DFT results

formula & system & method & remark & result \\
\hline
adsorbate-free Ru(0001) & reaction NH3 → NH2* + H* (dissociative adsorption), cell cross-section 1.01 nm² parallel to the surface & transition-state theory on r2SCAN+rVV10 & this method missed its lab check on barriers & log10 of the rate of crossing the barrier in s⁻¹ (from the gas at 1 Torr, per free site, 400 °C) 3.3; log10 of the rate constant of crossing the barrier in s⁻¹ (from the adsorbed state, 100 °C) -2.2; log10 of the rate constant of crossing the barrier in s⁻¹ (from the adsorbed state, 200 °C) 0.9; log10 of the rate constant of crossing the barrier in s⁻¹ (from the adsorbed state, 300 °C) 2.9; log10 of the rate constant of crossing the barrier in s⁻¹ (from the adsorbed state, 400 °C) 4.3 \\
vapor-phase elimination of atomic Cl from SF$_3$Cl to give SF$_3$ & - & PBE0-D3(BJ)//ωB97X-D3(BJ) & not checked against measurements & bond dissociation energy at 0 K 2.35 eV \\